DFT results

[MACE-MPA-0 (machine-learned potential)] Ni2ZrGe2 (P4/nmm), Ge-site Si (5-fold site), 1 of 16 replaced: energy of substitution = -0.63 eV
[DFT-PBEsol] zinc-blende BeSe (F-43m), I substituting for Se, 1 in 27 (remark: doubtful): energy of substitution = 2.58 eV
[mBEEF] Ca2LaSe3 (P-3m1), Se-site P (next to 3 Ca and 3 La), 1 of 12 replaced (remark: doubtful: it includes the strain energy of another functional's geometry): energy of substitution = 0.46 eV
[r²SCAN+D4+SOC] defect chalcopyrite zinc gallium selenide, Zn-site In, 1 of 5 replaced (remark: doubtful: it includes the strain energy of another functional's geometry): energy of substitution = 1.61 eV